Computed values

AgNiPdO4 (Imma) by r2SCAN+U -> total magnetic moment per atom 0.14 Bohr magnetons per atom
Rb2TlVI6 (R-3) by r2SCAN+U+rVV10 -> total magnetic moment per atom 0.00 Bohr magnetons per atom
CuRuBr6 (C2/m) by r2SCAN+rVV10 -> total magnetic moment per atom 0.00 Bohr magnetons per atom
EuThV2O8 (I-4m2) by DFT-r2SCAN -> total magnetic moment per atom 0.58 Bohr magnetons per atom